Q: What does MACE-MPA-0 (machine-learned potential) give for MoSi2C3 [P63mc] (remark: without LO-TO splitting)?
A: The top zone-centre optical mode is 718 cm⁻¹.

Task: estimate the PET-MAD-S 1.6 (machine-learned potential) result for BaHf2As2 [I4/mmm, no. 139].
Answer: bulk modulus K 61 GPa

Task: estimate the PBEsol result for HgCd5S3Se3 [P3m1, no. 156].
Answer: calculated lowest direct band-gap energy E_dir 0.245 eV

Task: estimate the r2SCAN result for CsLiPtF6 [P312, no. 149].
Answer: volumetric mass density 4.660 g/cc, mean nearest-neighbour (NN) spacing 2.071 Å, unit-cell edge length a 5.266 Å, unit-cell edge length c 6.661 Å and average distance from the Cs site to its 6 nearest neighbors 2.949 Å

Q: What does LDA give for Bi3O4Cl [P4/mmm]?
A: The lowest Γ-point phonon frequency excluding acoustic modes (imaginary reported as negative) is 55.67 cm⁻¹, the average high-frequency dielectric constant is 6.484 and the n_avg (long-wavelength limit, mean over directions) is 2.546.

Q: What does PBEsol+DMFT give for NaLuRuH6 [F-43m]?
A: The largest persistent d-electron local moment in the paramagnet is 0.000 μ_B and the max. instantaneous d moment is 1.279 μ_B.

Q: What does AM05 give for RbF2 [I4/mmm, no. 139] (uniaxially strained by +1% along [100])?
A: The near-Fermi-level density of states (DOS, window half-width ≈ 0.2 eV) is 1.450 states/eV per atom, the mean magnitude of the group velocity on the Fermi surface is 1.118 10⁵ m/s, the strain energy is 0.104 meV per atom and the σ (uniaxial, tension positive) is 0.347 GPa.

Q: What does WC give for InNbO4 [P2/c, no. 13]?
A: The calculated band gap is 3.04 eV.